Relaxed structures from a DFT study of an O vacancy holding one H in amorphous In-W-Zn oxide (In:W:Zn = 3:1:2)

They can include metastable forms and reference structures, such as a clean host or a free molecule. Learned potentials proposed many of the starting structures, and made any amorphous part.

A periodic cell (HIn30O94W10Zn20, charge +1), relaxed in r2SCAN:
155
Lattice="12.8307 0 0 0 12.8307 0 0 0 12.8307" pbc="T T T"
O 11.002 2.74 0.011
O 12.213 0.27 0.144
O 2.312 5.179 0.143
In 10.839 11.208 0.22
O 0.823 2.765 0.258
O 4.486 2.787 0.422
In 8.946 3.243 0.448
O 9.291 9.463 0.518
O 6.95 10.982 0.451
In 7.085 6.266 0.607
O 3.526 8.656 0.641
O 11.609 8.435 0.929
W 12.213 1.785 1.125
In 4.157 4.803 1.071
W 0.788 4.755 1.238
O 1.084 10.859 1.156
O 9.078 6.756 1.342
O 6.767 8.411 1.341
In 2.72 1.761 1.364
O 7.778 1.793 1.482
In 0.874 8.766 1.541
Zn 5.831 1.905 1.648
O 6.261 4.789 2.004
In 8.816 12.787 2.005
W 10.252 7.868 2.059
O 0.894 1.044 2.24
O 2.361 3.722 2.195
O 10.552 11.597 2.162
O 12.478 3.703 2.305
O 0.87 6.195 2.291
O 9.45 3.901 2.402
Zn 4.154 8.17 2.407
O 11.069 1.512 2.463
O 4.232 1.131 2.634
O 4.106 6.22 2.673
Zn 6.902 9.76 3.047
O 7.502 11.556 3.027
In 0.616 11.878 2.971
O 2.222 8.448 3.128
O 11.098 6.754 3.189
O 9.485 8.987 3.179
Zn 10.947 4.623 3.334
O 12.532 9.772 3.265
O 4.981 9.475 3.505
O 6.16 2.299 3.651
In 8.274 2.725 3.682
W 6.067 5.306 3.793
Zn 1.669 3.08 3.901
Zn 10.813 10.648 3.851
O 9.034 0.749 4.02
In 2.349 6.54 4.001
O 6.39 7.033 4.007
Zn 3.991 10.976 4.207
O 2.139 11.209 4.252
O 7.553 4.638 4.453
O 12.107 12.381 4.505
W 4.755 1.374 4.571
In 11.133 1.441 4.673
O 5.114 12.474 4.749
O 4.817 4.576 4.817
In 1.113 9.437 4.781
O 2.972 1.762 4.929
O 0.15 2.538 4.987
O 2.036 4.739 4.954
In 8.042 11.857 5.01
O 7.189 9.713 5.066
O 11.446 5.098 5.19
Zn 11.602 7.08 5.169
O 9.613 2.93 5.365
O 0.741 7.413 5.424
In 5.469 8.42 5.374
O 9.857 10.803 5.523
O 3.744 7.182 5.647
O 5.469 1.909 6.127
In 0.368 4.608 6.23
O 4.349 10.09 6.218
Zn 1.413 1.671 6.268
In 8.754 9.049 6.257
O 10.508 8.018 6.396
In 3.637 5.256 6.518
O 0.206 10.077 6.512
Zn 10.153 4.465 6.58
In 12.076 11.904 6.588
O 10.895 0.829 6.765
O 6.915 7.579 6.775
O 8.054 12.765 6.862
In 8.922 1.792 7.036
O 8.524 5.307 7.181
Zn 1.462 7.544 7.314
O 0.674 0.406 7.534
O 3.551 3.461 7.543
Zn 11.609 9.173 7.493
O 0.697 3.081 7.591
O 1.781 5.663 7.575
O 5.747 5.15 7.658
In 5.513 3.01 7.938
O 11.58 5.497 7.85
W 3.776 10.208 7.915
W 7.244 6.237 7.986
O 8.076 10.023 7.994
O 2.503 8.994 8.096
O 10.206 3.108 8.151
O 3.239 11.858 8.212
O 11.094 10.898 8.335
O 7.478 2.537 8.376
In 9.131 11.749 8.377
In 11.956 1.904 8.47
O 12.659 7.867 8.589
Zn 2 0.28 8.945
O 8.511 7.458 8.873
In 2.064 3.841 9.031
O 5.122 9.884 9.027
O 5.983 7.098 9.345
W 11.896 6.387 9.355
In 7.016 8.967 9.442
Zn 8.983 3.736 9.512
O 10.98 0.489 9.689
O 7.623 5.157 9.79
O 8.266 0.069 9.877
O 2.692 1.903 9.869
Zn 11.984 11.679 9.93
O 5.426 3.195 10.121
O 0.482 5.673 10.144
Zn 7.102 1.915 10.24
O 0.044 2.894 10.22
O 3.215 5.091 10.27
O 10.55 5.116 10.307
In 5.323 5.349 10.387
O 0.852 12.543 10.417
O 10.958 7.583 10.54
In 9.038 6.543 10.679
O 3.429 7.878 10.658
Zn 9.771 0.983 11.024
O 7.924 10.074 10.995
Zn 1.137 1.663 11.212
O 8.735 2.624 11.213
In 4.233 1.847 11.31
O 5.978 0.761 11.414
Zn 11.781 3.929 11.389
In 2.055 6.451 11.359
O 3.11 10.678 11.416
O 12.03 10.522 11.559
In 7.39 12.137 11.566
Zn 12.138 8.578 11.722
O 5.67 9.243 11.724
W 3.908 9.133 11.813
O 7.769 7.59 11.882
In 1.415 11.726 12.196
O 1.07 8.063 12.319
O 2.6 0.725 12.393
O 5.31 5.833 12.439
O 9.26 12.602 12.617
H 8.191 4.847 12.661
O 12.463 5.204 12.788
W 7.589 9.365 12.788

A periodic cell (HIn30O94W10Zn20, charge +1), relaxed in HSE06:
155
Lattice="12.8307 0 0 0 12.8307 0 0 0 12.8307" pbc="T T T"
O 11.014 2.747 0.029
O 12.207 0.284 0.176
O 2.327 5.203 0.161
In 10.81 11.252 0.218
O 0.834 2.754 0.262
O 4.502 2.79 0.419
O 6.965 10.975 0.39
In 8.956 3.228 0.462
O 9.281 9.456 0.484
In 7.096 6.255 0.596
O 3.531 8.662 0.634
O 11.596 8.418 0.954
W 12.219 1.794 1.139
In 4.168 4.808 1.06
W 0.813 4.735 1.247
O 1.121 10.895 1.16
O 6.782 8.42 1.322
In 2.738 1.768 1.37
O 9.065 6.748 1.354
O 7.766 1.795 1.473
In 0.852 8.821 1.525
Zn 5.829 1.924 1.681
O 6.244 4.8 2.002
In 8.742 12.774 1.983
W 10.242 7.849 2.063
O 10.468 11.606 2.144
O 0.923 1.044 2.238
O 2.368 3.712 2.185
O 12.492 3.686 2.3
O 0.869 6.133 2.326
O 9.458 3.861 2.418
Zn 4.106 8.159 2.412
O 11.121 1.508 2.489
O 4.232 1.158 2.653
O 4.096 6.206 2.679
Zn 6.855 9.763 3.035
O 7.431 11.573 3.023
In 0.65 11.907 2.991
O 2.168 8.426 3.105
O 11.077 6.745 3.196
O 9.492 8.976 3.16
O 12.537 9.835 3.236
Zn 10.96 4.614 3.33
O 4.945 9.449 3.515
O 6.175 2.267 3.691
In 8.278 2.712 3.697
W 6.05 5.303 3.787
Zn 10.816 10.7 3.841
Zn 1.647 3.078 3.897
O 9.032 0.739 3.987
In 2.334 6.54 4.006
O 6.382 7.016 4.011
Zn 3.988 10.962 4.229
O 2.133 11.183 4.26
O 7.532 4.627 4.424
O 12.114 12.384 4.519
W 4.746 1.379 4.59
In 11.122 1.426 4.691
O 4.816 4.571 4.815
In 1.072 9.439 4.763
O 5.072 12.487 4.766
O 2.968 1.773 4.925
O 0.135 2.527 4.996
O 2.018 4.742 4.951
O 7.166 9.684 5.039
In 8.037 11.857 4.977
O 11.45 5.084 5.206
Zn 11.587 7.064 5.187
O 9.594 2.891 5.387
O 0.73 7.435 5.417
In 5.461 8.394 5.371
O 9.806 10.791 5.491
O 3.74 7.158 5.633
O 5.423 1.903 6.152
In 0.369 4.604 6.236
In 8.73 9.029 6.199
O 4.373 10.066 6.24
Zn 1.417 1.684 6.27
O 10.49 8.045 6.377
In 3.614 5.242 6.505
O 0.179 10.097 6.488
Zn 10.143 4.446 6.577
In 12.132 11.944 6.616
O 10.913 0.831 6.791
O 6.889 7.556 6.787
O 8.062 12.762 6.823
In 8.932 1.773 7.07
O 8.515 5.314 7.155
Zn 1.442 7.543 7.316
Zn 11.58 9.213 7.477
O 0.711 0.421 7.554
O 0.707 3.091 7.59
O 3.557 3.491 7.577
O 5.76 5.136 7.649
O 1.768 5.663 7.56
In 5.512 3.016 7.949
O 11.568 5.504 7.872
O 8.049 9.98 7.942
W 3.787 10.192 7.921
W 7.243 6.212 7.981
O 2.504 9.002 8.084
O 10.209 3.1 8.158
O 3.263 11.836 8.212
O 11.09 10.958 8.332
In 9.099 11.683 8.296
O 7.464 2.509 8.371
In 11.983 1.944 8.482
O 12.624 7.884 8.565
O 8.498 7.449 8.861
Zn 2.034 0.266 8.968
O 5.114 9.856 9.039
In 2.063 3.837 9.056
O 5.983 7.068 9.349
W 11.884 6.416 9.351
In 7.01 8.937 9.404
Zn 9.02 3.745 9.537
O 8.379 0.019 9.835
O 11.15 0.608 9.816
O 7.648 5.153 9.761
O 2.725 1.897 9.885
Zn 11.987 11.714 9.968
O 5.423 3.22 10.129
O 0.472 5.75 10.149
Zn 7.112 1.948 10.241
O 0.136 2.974 10.211
O 3.187 5.115 10.282
O 10.562 5.131 10.327
In 5.287 5.358 10.387
O 10.943 7.594 10.522
O 0.908 12.518 10.459
In 9.035 6.546 10.655
O 3.394 7.895 10.677
Zn 9.786 0.987 11.017
O 7.891 10.043 10.956
Zn 1.149 1.663 11.204
O 8.737 2.622 11.22
O 5.991 0.716 11.296
In 4.266 1.839 11.312
Zn 11.819 3.943 11.398
In 2.033 6.468 11.386
O 3.179 10.693 11.445
In 7.417 12.113 11.488
O 11.952 10.528 11.564
Zn 12.104 8.6 11.733
O 5.678 9.183 11.737
W 3.926 9.129 11.819
O 7.793 7.57 11.887
In 1.514 11.757 12.227
O 1.039 8.077 12.338
O 2.655 0.739 12.41
O 5.328 5.818 12.435
O 9.227 12.612 12.603
H 8.198 4.824 12.675
O 12.5 5.202 12.805
W 7.59 9.352 12.766

A periodic cell (HIn30O94W10Zn20, net moment 1 μB), relaxed in r2SCAN:
155
Lattice="12.8307 0 0 0 12.8307 0 0 0 12.8307" pbc="T T T"
O 12.253 0.26 0.149
O 2.281 5.194 0.093
O 0.818 2.766 0.233
In 10.832 11.28 0.179
O 4.416 2.73 0.327
In 8.936 3.275 0.439
O 9.415 9.486 0.369
O 7.162 11.11 0.409
O 3.479 8.671 0.711
In 7.044 6.343 0.762
O 11.746 8.477 0.908
In 4.114 4.751 1.007
W 12.221 1.795 1.114
O 9.308 6.805 1.122
W 0.787 4.759 1.219
O 1.168 10.88 1.178
In 2.733 1.743 1.339
O 6.89 8.613 1.402
O 7.746 1.843 1.511
In 0.983 8.792 1.493
Zn 5.814 2.125 1.775
In 8.695 12.763 1.927
W 10.376 7.883 1.999
O 10.454 11.612 2.12
O 0.917 1.054 2.244
O 2.333 3.723 2.156
O 5.898 4.224 2.15
O 12.475 3.705 2.281
O 0.882 6.2 2.269
O 9.476 3.889 2.4
Zn 4.167 8.088 2.431
O 11.112 1.516 2.466
O 4.25 1.332 2.703
O 4.083 6.151 2.665
Zn 6.875 9.788 3.032
O 7.382 11.616 3.038
In 0.624 11.889 2.974
O 9.502 8.977 3.077
O 11.138 6.745 3.173
O 2.212 8.437 3.154
O 12.504 9.804 3.238
Zn 10.959 4.629 3.316
O 4.952 9.424 3.506
In 8.312 2.685 3.669
W 5.955 5.187 3.756
Zn 10.776 10.672 3.799
Zn 1.683 3.034 3.879
O 6.296 6.937 3.943
O 9.089 0.713 3.963
O 6.294 2.008 3.95
In 2.318 6.519 3.998
Zn 3.917 10.853 4.223
O 7.505 4.58 4.329
O 2.089 11.187 4.295
O 12.098 12.373 4.503
W 4.732 1.288 4.671
In 11.119 1.425 4.676
In 1.042 9.415 4.767
O 4.979 12.372 4.755
O 2.908 1.739 4.924
O 4.828 4.494 4.929
O 2.023 4.715 4.937
O 0.119 2.543 4.973
O 7.17 9.673 5.014
In 8.038 11.886 4.966
O 11.415 5.089 5.191
Zn 11.572 7.066 5.153
In 5.487 8.341 5.339
O 9.597 2.9 5.387
O 0.703 7.398 5.418
O 9.822 10.793 5.485
O 3.729 7.146 5.625
Zn 1.42 1.673 6.248
In 0.347 4.586 6.198
In 8.733 9.02 6.176
O 4.348 9.978 6.243
O 5.245 1.7 6.34
O 10.488 8.015 6.374
In 3.584 5.274 6.549
O 0.186 10.05 6.53
Zn 10.144 4.443 6.587
In 12.103 11.904 6.581
O 10.868 0.794 6.791
O 6.937 7.551 6.772
O 8.01 12.767 6.819
In 8.899 1.782 7.062
O 8.514 5.273 7.187
Zn 1.367 7.55 7.327
O 0.681 0.404 7.51
Zn 11.55 9.184 7.489
O 0.675 3.073 7.567
O 3.496 3.504 7.569
O 1.701 5.669 7.561
O 5.745 5.147 7.698
O 11.523 5.508 7.876
O 8.074 9.975 7.93
W 3.772 10.128 7.933
In 5.45 3.01 7.963
W 7.252 6.217 8.005
O 2.502 8.91 8.145
O 10.2 3.094 8.166
O 3.207 11.776 8.171
O 7.447 2.571 8.343
O 11.082 10.926 8.332
In 9.103 11.707 8.281
In 11.968 1.913 8.455
O 12.579 7.895 8.604
Zn 2.029 0.256 8.901
O 8.53 7.413 8.916
In 2.003 3.838 9.053
O 5.123 9.866 9.056
O 5.989 7.105 9.345
W 11.833 6.403 9.379
In 7.034 8.95 9.409
Zn 8.991 3.76 9.521
O 8.388 0.103 9.78
O 11.142 0.583 9.804
O 2.697 1.874 9.824
O 7.612 5.152 9.821
Zn 12 11.698 9.913
O 5.399 3.208 10.122
O 0.447 5.722 10.144
Zn 7.088 1.965 10.204
O 0.12 2.959 10.206
O 3.197 5.125 10.214
O 10.521 5.116 10.339
In 5.315 5.36 10.404
O 0.894 12.519 10.375
O 10.92 7.584 10.6
O 3.575 7.847 10.732
In 8.993 6.527 10.784
O 7.893 10.113 10.915
Zn 9.807 1.051 10.997
O 5.956 0.688 11.188
Zn 1.136 1.628 11.174
O 8.701 2.635 11.198
In 4.223 1.792 11.269
In 2.073 6.483 11.309
Zn 11.803 3.932 11.389
O 3.072 10.644 11.406
In 7.439 12.161 11.438
O 12.079 10.559 11.562
Zn 12.152 8.605 11.708
O 7.698 7.642 11.914
W 3.914 9.151 11.883
O 5.657 9.385 11.882
O 1.127 8.119 12.239
In 1.381 11.708 12.178
O 2.575 0.689 12.375
O 5.313 5.796 12.454
O 9.285 12.688 12.558
H 8.204 4.876 12.704
O 10.995 2.719 12.819
O 12.442 5.211 12.784
W 7.676 9.419 12.766

A periodic cell (HIn30O94W10Zn20, net moment 1 μB), relaxed in HSE06:
155
Lattice="12.8307 0 0 0 12.8307 0 0 0 12.8307" pbc="T T T"
O 11.001 2.727 0.017
O 2.294 5.212 0.119
O 12.249 0.277 0.171
O 0.821 2.76 0.241
In 10.807 11.311 0.174
O 4.417 2.726 0.321
O 9.398 9.511 0.319
O 7.139 11.104 0.359
In 8.944 3.269 0.462
In 7.044 6.348 0.738
O 3.481 8.677 0.706
O 11.733 8.471 0.929
In 4.124 4.748 0.999
W 12.225 1.802 1.127
O 9.31 6.802 1.123
W 0.807 4.732 1.233
O 1.186 10.91 1.181
In 2.748 1.737 1.34
O 6.908 8.631 1.381
O 7.744 1.841 1.508
In 0.964 8.842 1.484
Zn 5.813 2.128 1.782
In 8.661 12.765 1.919
W 10.377 7.858 2.006
O 2.343 3.703 2.147
O 10.404 11.621 2.102
O 0.94 1.051 2.241
O 5.872 4.217 2.158
O 12.486 3.682 2.283
O 0.878 6.132 2.311
O 9.485 3.852 2.426
Zn 4.134 8.078 2.433
O 11.154 1.502 2.487
O 4.251 1.329 2.709
O 4.077 6.136 2.671
Zn 6.849 9.792 3.027
O 7.363 11.623 3.038
In 0.651 11.912 2.99
O 2.169 8.414 3.129
O 9.515 8.965 3.05
O 11.127 6.731 3.184
O 12.516 9.851 3.219
Zn 10.972 4.617 3.322
O 4.934 9.402 3.512
In 8.306 2.678 3.688
W 5.934 5.181 3.751
Zn 10.784 10.705 3.781
O 9.09 0.716 3.946
Zn 1.675 3.028 3.877
O 6.289 6.918 3.936
O 6.291 1.996 3.96
In 2.307 6.519 4.003
Zn 3.927 10.85 4.234
O 7.477 4.569 4.307
O 2.092 11.161 4.286
O 12.109 12.383 4.513
W 4.729 1.294 4.672
In 11.111 1.418 4.69
In 1.019 9.419 4.75
O 4.96 12.389 4.766
O 2.913 1.744 4.92
O 4.825 4.494 4.931
O 2.011 4.717 4.935
In 8.053 11.894 4.944
O 0.112 2.537 4.984
O 7.16 9.639 4.999
O 11.426 5.076 5.213
Zn 11.568 7.051 5.174
In 5.487 8.317 5.332
O 9.58 2.873 5.406
O 0.702 7.421 5.412
O 9.793 10.784 5.451
O 3.73 7.125 5.613
In 8.724 9.015 6.144
Zn 1.419 1.672 6.248
In 0.352 4.566 6.201
O 4.366 9.96 6.25
O 5.226 1.714 6.333
O 10.478 8.04 6.358
In 3.563 5.261 6.532
O 0.168 10.071 6.501
Zn 10.133 4.431 6.588
In 12.136 11.931 6.595
O 10.889 0.802 6.804
O 6.91 7.533 6.79
O 8.039 12.762 6.795
In 8.906 1.771 7.092
O 8.505 5.286 7.17
Zn 1.361 7.542 7.326
O 0.705 0.407 7.523
O 1.692 5.66 7.545
Zn 11.545 9.208 7.475
O 0.685 3.074 7.575
O 3.512 3.528 7.594
O 5.761 5.133 7.7
O 11.507 5.52 7.905
O 8.067 9.954 7.899
W 3.78 10.12 7.924
In 5.458 3.011 7.961
W 7.249 6.2 8.006
O 2.504 8.922 8.124
O 10.204 3.088 8.173
In 9.092 11.669 8.243
O 3.233 11.763 8.164
O 7.434 2.54 8.347
O 11.084 10.961 8.323
In 11.981 1.932 8.463
O 12.565 7.902 8.59
Zn 2.052 0.24 8.915
O 8.515 7.417 8.905
O 5.118 9.843 9.046
In 2.015 3.833 9.063
W 11.83 6.426 9.382
O 5.99 7.081 9.354
In 7.026 8.934 9.373
Zn 9.034 3.774 9.549
O 8.453 0.052 9.762
O 2.715 1.87 9.836
O 7.639 5.153 9.799
O 11.227 0.648 9.868
Zn 11.998 11.722 9.93
O 5.389 3.229 10.12
Zn 7.084 2.031 10.234
O 0.159 2.998 10.206
O 3.169 5.138 10.229
O 0.439 5.773 10.153
O 10.532 5.139 10.364
In 5.279 5.368 10.397
O 0.922 12.502 10.394
O 10.914 7.602 10.581
O 3.534 7.856 10.746
In 8.991 6.545 10.755
O 7.844 10.1 10.886
Zn 9.804 1.041 10.985
O 5.972 0.693 11.149
Zn 1.138 1.627 11.165
O 8.714 2.637 11.206
In 4.238 1.788 11.27
In 2.051 6.488 11.34
Zn 11.827 3.942 11.404
O 3.098 10.651 11.432
In 7.443 12.157 11.394
O 12.045 10.578 11.576
Zn 12.132 8.63 11.718
O 7.717 7.639 11.911
W 3.913 9.147 11.888
O 5.648 9.341 11.885
In 1.421 11.729 12.194
O 1.104 8.126 12.263
O 2.598 0.695 12.383
O 5.321 5.774 12.442
O 9.257 12.69 12.55
H 8.213 4.852 12.719
W 7.667 9.424 12.742
O 12.475 5.206 12.807

A periodic cell (HIn30O94W10Zn20, charge -1), relaxed in r2SCAN:
155
Lattice="12.8307 0 0 0 12.8307 0 0 0 12.8307" pbc="T T T"
O 12.21 0.243 0.145
O 2.318 5.179 0.106
W 7.452 9.269 0.074
O 0.83 2.744 0.214
In 10.737 11.152 0.199
In 7.351 5.638 0.332
O 4.454 2.776 0.401
In 8.853 3.304 0.382
O 7.183 11.083 0.501
O 9.215 9.261 0.553
O 3.389 8.763 0.76
O 11.557 8.396 0.911
W 12.184 1.79 1.085
In 4.149 4.817 1.077
W 0.79 4.752 1.193
O 1.084 10.862 1.159
In 2.71 1.759 1.325
O 7.734 1.765 1.438
O 6.548 8.699 1.534
In 0.811 8.764 1.539
Zn 5.808 1.947 1.665
O 8.689 6.833 1.673
In 8.611 12.7 1.905
W 10.095 7.853 2.019
O 6.143 4.667 2.058
O 10.355 11.549 2.118
O 0.912 1.057 2.225
O 2.346 3.733 2.162
O 12.481 3.695 2.249
O 0.853 6.199 2.237
O 9.482 3.827 2.392
Zn 4.194 8.186 2.433
O 11.114 1.479 2.453
O 4.204 1.193 2.657
O 4.069 6.244 2.679
In 0.651 11.904 2.962
O 11.044 6.721 3.082
O 2.172 8.458 3.135
Zn 6.754 9.876 3.127
O 7.297 11.678 3.133
O 9.575 8.994 3.244
O 12.529 9.831 3.24
Zn 10.933 4.64 3.269
In 8.285 2.685 3.642
O 6.198 2.197 3.693
O 4.881 9.456 3.667
W 6.057 5.28 3.798
Zn 10.802 10.671 3.805
Zn 1.64 3.066 3.86
O 9.06 0.721 3.957
In 2.327 6.548 3.977
O 6.34 7.009 4.066
Zn 3.931 10.956 4.342
O 2.099 11.24 4.312
O 7.55 4.604 4.435
O 12.096 12.38 4.464
W 4.73 1.382 4.598
In 11.111 1.433 4.639
O 4.809 4.515 4.807
In 1.082 9.43 4.755
O 5.006 12.483 4.821
O 2.94 1.793 4.938
O 2.022 4.732 4.911
O 0.128 2.534 4.964
In 8.081 11.898 5.025
O 11.451 5.086 5.107
Zn 11.575 7.061 5.084
O 7.197 9.725 5.094
O 9.6 2.921 5.348
O 0.725 7.39 5.378
In 5.499 8.393 5.464
O 9.887 10.839 5.52
O 3.726 7.181 5.685
Zn 1.385 1.66 6.241
O 5.438 1.913 6.159
In 0.355 4.608 6.199
O 10.534 8.04 6.331
In 8.78 9.076 6.267
O 4.393 10.079 6.342
Zn 10.171 4.476 6.525
In 3.64 5.229 6.474
O 0.244 10.079 6.505
In 12.049 11.873 6.543
O 10.889 0.814 6.729
O 6.99 7.639 6.884
O 8.063 12.791 6.874
In 8.922 1.818 7.024
O 8.591 5.366 7.187
Zn 1.535 7.521 7.244
O 0.657 0.389 7.506
O 3.582 3.47 7.545
O 1.81 5.629 7.528
Zn 11.671 9.122 7.481
O 0.697 3.07 7.569
O 5.815 5.168 7.61
O 11.642 5.515 7.694
In 5.54 3.043 7.948
O 8.136 10.065 8.006
W 3.793 10.186 8.026
O 10.228 3.117 8.105
W 7.299 6.221 8.06
O 2.569 8.919 8.179
O 11.124 10.847 8.302
O 3.201 11.825 8.297
In 11.941 1.873 8.436
O 7.5 2.583 8.364
O 12.774 7.806 8.443
In 9.189 11.801 8.386
Zn 1.958 0.288 8.944
In 2.065 3.859 8.985
O 8.556 7.481 8.991
O 5.146 9.909 9.14
W 11.938 6.357 9.257
O 5.973 7.111 9.339
In 7.064 8.977 9.427
Zn 9.04 3.797 9.489
O 10.872 0.405 9.564
O 8.198 0.068 9.849
O 7.676 5.213 9.796
O 2.666 1.925 9.857
Zn 11.959 11.642 9.903
O 5.434 3.236 10.116
O 10.639 5.13 10.127
O 0.523 5.64 10.069
Zn 7.126 1.912 10.222
O 12.781 2.831 10.201
O 3.196 5.105 10.231
O 11.096 7.67 10.327
In 5.279 5.409 10.4
O 0.771 12.585 10.397
In 9.14 6.667 10.817
O 3.598 7.787 10.841
Zn 9.745 0.952 10.979
O 7.812 10.039 11.045
O 8.788 2.637 11.119
Zn 1.128 1.694 11.207
In 4.235 1.861 11.283
Zn 11.724 3.938 11.339
In 2.035 6.456 11.324
O 2.861 10.594 11.328
O 5.961 0.756 11.355
In 7.338 12.068 11.515
O 11.995 10.515 11.566
Zn 12.104 8.539 11.736
W 3.788 9.189 11.92
O 7.455 7.623 11.981
O 5.498 9.58 11.973
In 1.289 11.758 12.193
O 1.073 8.07 12.286
O 2.593 0.697 12.358
H 9.849 6.486 12.393
O 5.357 5.734 12.453
O 9.28 12.611 12.528
O 12.481 5.18 12.718
O 10.977 2.736 12.827

A periodic cell (HIn30O94W10Zn20, charge -1), relaxed in HSE06:
155
Lattice="12.8307 0 0 0 12.8307 0 0 0 12.8307" pbc="T T T"
O 12.219 0.264 0.149
O 2.335 5.206 0.137
W 7.474 9.271 0.052
O 0.845 2.734 0.214
In 10.757 11.233 0.196
In 7.363 5.627 0.322
O 4.464 2.77 0.395
In 8.857 3.297 0.4
O 9.22 9.247 0.536
O 7.206 11.087 0.453
O 3.405 8.804 0.761
O 11.55 8.366 0.926
W 12.194 1.802 1.088
In 4.161 4.816 1.069
W 0.814 4.729 1.208
O 1.074 10.891 1.157
In 2.728 1.756 1.332
O 7.726 1.763 1.443
O 6.587 8.726 1.511
In 0.784 8.808 1.526
O 8.702 6.829 1.65
Zn 5.81 1.973 1.702
In 8.572 12.691 1.889
W 10.088 7.851 2.018
O 6.114 4.639 2.07
O 10.312 11.554 2.102
O 0.93 1.047 2.212
O 2.35 3.715 2.155
O 12.486 3.67 2.235
O 0.844 6.13 2.281
O 9.491 3.79 2.41
Zn 4.138 8.172 2.444
O 11.152 1.469 2.456
O 4.21 1.227 2.676
O 4.051 6.228 2.683
In 0.653 11.922 2.975
O 11.015 6.722 3.092
O 2.114 8.432 3.113
Zn 6.722 9.879 3.121
O 7.27 11.686 3.13
O 9.566 8.99 3.224
O 12.516 9.867 3.219
Zn 10.939 4.642 3.265
O 6.213 2.163 3.749
In 8.29 2.669 3.658
O 4.853 9.432 3.666
W 6.037 5.26 3.8
Zn 10.788 10.7 3.801
O 9.068 0.714 3.935
Zn 1.628 3.067 3.863
In 2.312 6.547 3.987
O 6.33 6.979 4.058
O 2.083 11.205 4.298
O 7.526 4.586 4.418
Zn 3.919 10.937 4.353
O 12.094 12.381 4.481
W 4.721 1.381 4.619
In 11.103 1.423 4.647
In 1.034 9.43 4.738
O 4.803 4.506 4.819
O 4.965 12.487 4.826
O 2.937 1.801 4.931
O 2 4.738 4.916
O 0.111 2.522 4.96
In 8.081 11.904 4.995
O 11.451 5.078 5.12
Zn 11.551 7.054 5.098
O 7.162 9.693 5.075
O 9.584 2.889 5.367
O 0.71 7.412 5.377
In 5.491 8.361 5.449
O 9.829 10.821 5.499
O 3.728 7.151 5.663
Zn 1.384 1.672 6.233
O 5.378 1.89 6.195
In 0.349 4.619 6.209
In 8.738 9.051 6.222
O 10.501 8.061 6.316
O 4.392 10.043 6.346
Zn 10.161 4.464 6.522
In 3.608 5.221 6.471
O 0.203 10.1 6.48
In 12.098 11.922 6.572
O 10.912 0.826 6.747
O 8.074 12.789 6.841
O 6.962 7.608 6.891
In 8.943 1.8 7.057
O 8.585 5.377 7.167
Zn 1.482 7.522 7.263
O 0.697 0.404 7.52
O 1.79 5.635 7.525
Zn 11.619 9.17 7.461
O 0.709 3.082 7.551
O 3.583 3.51 7.588
O 5.835 5.147 7.608
O 11.645 5.528 7.71
In 5.533 3.046 7.959
O 8.09 10.015 7.968
W 3.794 10.16 8.019
O 10.236 3.117 8.11
W 7.298 6.195 8.058
O 2.552 8.925 8.17
O 11.102 10.919 8.305
In 9.137 11.726 8.317
O 3.228 11.796 8.287
In 11.979 1.924 8.443
O 7.485 2.549 8.35
O 12.711 7.845 8.432
Zn 2.002 0.273 8.957
In 2.049 3.847 9.017
O 8.539 7.477 8.987
O 5.135 9.862 9.129
W 11.923 6.386 9.259
O 5.973 7.067 9.352
In 7.05 8.944 9.419
Zn 9.08 3.8 9.512
O 11.034 0.539 9.669
O 8.313 0.028 9.82
O 7.715 5.205 9.767
O 2.718 1.908 9.867
Zn 11.962 11.695 9.933
O 5.435 3.256 10.121
O 10.675 5.132 10.134
O 0.521 5.741 10.071
Zn 7.146 1.928 10.209
O 0.094 2.937 10.173
O 3.158 5.113 10.256
O 11.073 7.671 10.334
In 5.23 5.407 10.405
O 0.829 12.578 10.429
In 9.127 6.66 10.795
O 3.582 7.788 10.876
Zn 9.775 0.977 10.98
O 7.8 10.027 11.013
O 8.781 2.641 11.13
O 5.984 0.716 11.248
Zn 1.163 1.693 11.198
In 4.277 1.849 11.287
Zn 11.792 3.954 11.342
O 2.896 10.601 11.34
In 2.018 6.472 11.363
In 7.386 12.062 11.469
O 11.95 10.529 11.566
Zn 12.078 8.563 11.744
W 3.808 9.196 11.927
O 7.458 7.626 11.979
O 5.51 9.564 11.967
In 1.362 11.784 12.216
O 1.051 8.086 12.31
O 2.646 0.696 12.38
O 5.377 5.71 12.45
H 9.801 6.412 12.366
O 9.275 12.64 12.526
O 12.527 5.182 12.735
O 10.996 2.741 12.826
